With B3LYP-D4/C-PCM with no outer waters, we obtain for the water-solvated [Mo(OH)$_{4}$(H$_{2}$O)$_{2}$] complex (distorted octahedral, triplet) a minimum molybdenum–oxygen bond length to an OH ligand of 1.922 Å, a longest Mo–OH bond length of 2.004 Å, a r$_{min}$(Mo–O$_{water}$) of 2.243 Å and a longest Mo–OH2 bond length of 2.336 Å.